Calculated properties

bare W(110) versus amorphous SiO2 with 4.1 OH per nm², initial uptake of trimethylaluminium after the inhibitor acetic acid (100 Pa; a layer with a one-molecule gap in each cell wherever it stays), precursor at 10 Pa | transition-state theory on optB88-vdW//r2SCAN+rVV10 (no better than guessing on published processes) (remark: r2SCAN+rVV10 missed its lab check on sticking probabilities; first steps on ideal surfaces, not a film's selectivity; one patch of a glass that a learned potential made; the slab has a lower form; this approach missed its lab check on selectivity; uptake on SiO2 may be too low; uptake on W(110) is rough) | log10[uptake rate on W(110) / uptake rate on SiO₂] at 150 °C -13.2
Zr₃As₂ (Pnma), crystal structure from r²SCAN, cell edges b, c, a in order of increasing length | r2SCAN + Boltzmann transport with a constant relaxation time (remark: this method missed its lab check on Hall coefficients for a constant mean free path; a component's sign depends on the scattering that is assumed) | ordinary R_H (B ∥ a, B → 0, 295 K) -6.84 ×10⁻¹⁰ m³/C | ordinary Hall coefficient for B ∥ b and ω_cτ ≪ 1 at 295 K (R_H < 0 for electrons) -35.2 ×10⁻¹⁰ m³/C | ordinary Hall resistivity per unit field ρ_H/B at 295 K for weak B along c (negative for electron-like conduction) 6.28 ×10⁻¹⁰ m³/C | directional mean of the ordinary Hall coefficient for ω_cτ ≪ 1 at 295 K (R_H < 0 for electrons) -11.9 ×10⁻¹⁰ m³/C
wurtzite AlN with 25% Sr and 25% Hf on the cation sublattice, unstressed, disorder represented by a single Al₂₄Sr₁₂Hf₁₂N₄₈ quasirandom cell | PBEsol | open-circuit LA velocity along c, v_L^D 5.32 km/s
sapphire (Al₂O₃), Zr_{Al} defect, charge 0, spin 1/2, about C1 symmetry, nucleus: Al with 6 O at 1.80 to 2.00 Å, 3.25 Å from the atom with the most spin | r2SCAN on HSE06 geometries (remark: the isotropic part lacks core polarization) | a_iso(²⁷Al) 16.5 MHz | ²⁷Al anisotropic hyperfine constant b (A∥ = a + 2b) 0.86 MHz